Simulation summary

| Crystal | Space group | Method | Volume per atom [A^3/atom] |
|---|---|---|---|
| SnIn2MgAs4 | C2 | PET-MAD-S 1.6 (machine-learned potential) | 28 |
| Cu3AsS3Se | Cm | DFT-PBEsol | 19 |